Computed values

formula & system & theory & remark & result \\
\hline
Heusler Ni$_2$ZrAl & - & RPBE & not checked against measurements; the lattice has imaginary phonons at 295 K in one or more functionals & square of the Drude plasma energy, (ħω_p)² 18.9 eV² \\
amorphous 3:1:2 indium-gallium-zinc oxide & In atom (with a share of the trapped electrons; neighbours O at 2.13, 2.16, 2.23 and 2.34 Å; nearest metal Ga at 2.55 Å; 1.88 Å from the defect) at an O vacancy (charge 0; the missing O was bonded to 1 In, 1 Ga and 2 Zn; nearest metals Ga at 1.7 Å, In at 1.9 Å, Zn at 2.4 Å, Zn at 2.9 Å and Zn at 2.9 Å) & r²SCAN & a learned potential made the glass; includes a lasting rearrangement of the glass & n$_s$(defect) − n$_s$(no defect) within the same atom's sphere 0.12 \\
CCHC* → CHC* + C* on Ru(10-15) & - & rev-vdW-DF2 & not checked against measurements & reaction energy relative to isolated adsorbed species, without coadsorbate interactions -0.75 eV \\
the gas-phase reaction Mg(dmap)2 → Mg(dmap) + dmap & dmap: 1-dimethylamino-2-propoxo & a collision-limit estimate on ωB97M(2)//PBE0-D3(BJ) & not checked against measurements & log₁₀ of the upper-bound high-pressure-limit rate coefficient in s⁻¹ at 200 °C -32.3; log₁₀ of the upper-bound high-pressure-limit rate coefficient in s⁻¹ at 300 °C -22.8; log₁₀ of the upper-bound high-pressure-limit rate coefficient in s⁻¹ at 400 °C -16.2 \\
vacuum-separated ZrO$_2$ (100) slab containing 8 cation planes and constructed from the tetragonal structure (space group P42/nmc) & top and bottom surfaces each with 1 HF added per 37 Å², Miller indices of the 3.6 × 3.6 × 5.2 Å cell & r²SCAN on r²SCAN+rVV10 geometries & not checked against measurements; rough, as the bare film leaves this phase & E$_{ads}$ per HF on the clean slab (negative if exothermic) -1.989 eV \\
indium zinc oxide (amorphous, 5 In per 1 Zn) & In atom (bonded to 6 O at 2.05 to 2.59 Å), quenched, defect-free, sample ID 1 & LAK on r²SCAN geometries & such values missed their lab check, which had only other elements; a learned potential made the glass & C_Q(¹¹⁵In) 249 MHz \\
layered hexagonal (held flat) GaN with B on 8.33% of the cation sites & clamped to the wurtzite phase's (0001) plane at -3% biaxial strain, one quasi-random Ga44B4N48 cell & r²SCAN+rVV10 & not checked against measurements & total energy relative to the wurtzite-structure film 566.4 meV per formula unit \\
hydroxylated monoclinic HfO2(-111), with 2.3 terminal OH and 2.3 bridging OH per nm² & surface Hf atom (bonded to 6 O, and to O of the adsorbate; 1.6 Å below the adsorbate-free surface's top heavy atom; one of 2 alike) beside intact adsorbed Si(OEt)4, coverage 0.76 per nm² & r²SCAN+rVV10 & - & shortest Hf-O bond distance 2.03 angstrom; longest Hf–O bond length 2.26 angstrom; distance from surface Hf to the bonded O atom of the adsorbate 2.16 angstrom \\
the gas-phase reaction MgCl(OMe) → MgCl + OMe & - & r²SCAN-D4//PBE0-D3(BJ) & not checked against measurements & DH_298 (bond dissociation enthalpy) 363.1 kJ mol⁻¹ \\
dissociative attachment of a free electron to HfHF (gas phase, products HfH⁻ and F) & - & B2GP-PLYP-D3(BJ)//ωB97X-D3(BJ) & not checked against measurements & thermodynamic threshold (T = 0 K) 6.53 eV \\
[V(H$_2$O)$_6$]²⁺ dissolved in water & octahedrally coordinated, quartet spin state & B3LYP-D4/C-PCM with no outer waters & - & bond length R(V–OH₂) 2.156 angstrom \\
the reaction Ir(Me-amd)(CO)* → Ir(Me-amd)* + CO* on Si-terminated IrSi(011) (axes b < a < c) & Me-amd: N,N'-dimethylacetamidinate & optB88-vdW//rev-vdW-DF2 & the same calculation in rev-vdW-DF2 missed its lab check & activation energy (E$_a$) relative to the adsorbed reactant state 1.20 eV \\
substitutional I at a top-layer Al site of the Al-terminated RuAl(100) surface & - & rev-vdW-DF2 & metastable, as the impurity lies lower away from the site & z(I) − z(top atoms of clean surface) 0.55 angstrom; Δr(I) relative to the lattice site 0.55 angstrom; nearest I–Ru separation 2.66 angstrom; nearest I–Al separation 3.18 angstrom; Bader charge on I -0.11 e; max. host atom displacement 0.14 angstrom \\
HfO$_2$ (polar orthorhombic Pca2₁) doped with Al on 6.25% of the cation sublattice and charge-balanced by vacancies on 1.56% of O sites & (001) epitaxial film, biaxial strain of -3%, alloy modelled by one Hf$_{30}$Al$_2$O$_{63}$ SQS, spatially uniform switching via a tetragonal structure & GGA-PBEsol & the same calculation in r2SCAN+rVV10 missed its lab check; real films switch at far lower fields & intrinsic coercive field for forward switching, from the steepest slope of the energy path 14.7 MV/cm; intrinsic coercive field from max. dE/dP along the path, backward switching 13.5 MV/cm \\
one Zn interstitial in carbon-doped oxide (SiCOH) with a methyl-to-Si ratio of 1/3 & charge state +2, E$_F$ at midgap, averaged over the lowest-energy site of each cell & r²SCAN+rVV10 on r²SCAN geometries & not checked against measurements; the glass is a bond-switching model & dissolution energy relative to bulk Zn 3.29 eV; E$_{sol}$ (ref. free Zn atom) 1.61 eV \\
SiO$_2$(101) surface (α-cristobalite) bearing 4.9 OH/nm² as single silanols & reaction O-Ru(EtCp)* + H2 → O-RuH* + EtCpH (co-reactant's ligand exchange; following O-H* + Ru(EtCp)(dmpd) → O-Ru(EtCp)* + Hdmpd; the grafted Ru is bonded to one O and one OH of the surface; dmpd = 2,4-dimethylpentadienyl), A = 1.63 nm² per surface cell & r²SCAN+rVV10 & the reference surface relaxed to a lower form & r(Ru-H), bond formed, in the product geometry 1.57 angstrom \\